We ran HSE06 on Si_2O≡Si dangling bond near the interface in Si(001)/SiO₂/ZrO₂ (depth 0.5 Å in the Si, lower (001) face against SiO₂, interface 4) (remark: one site in one model; this method failed its lab check) and found that its vertical level above valence band of Si (charge -1 to 0) is 0.54 eV, its relaxation energy after the vertical transition (charge -1 to 0) is 0.56 eV and its mass-weighted displacement ΔQ between the charge states (0/-1) is 3.1 amu^½ Å. When V_Si near the Si₄O₅N₂/Si(001) interface (d = 8.9 Å into Si from interface 2, 4 bonded Si neighbours) is calculated with HSE06 (remark: one site in one model; a nearby site is lower; a lower state of another sort isn't counted; a broken-symmetry spin state; this method missed its lab check), the vertical level above valence band of Si (charge +1 to 0) is 0.28 eV, the relaxation energy after the vertical transition (charge +1 to 0) is 0.21 eV, the vertical level above valence band of Si (charge 0 to +1) is -0.06 eV, the relaxation energy after the vertical transition (charge 0 to +1) is 0.14 eV and the mass-weighted displacement ΔQ between the charge states (+1/0) is 4.1 amu^½ Å.